diamond cubic Si in Fd-3m, (110) facet, hydrogen-terminated film, 5.8 Å thick / DFT (PBE) / ionization potential (IP) 4.89 eV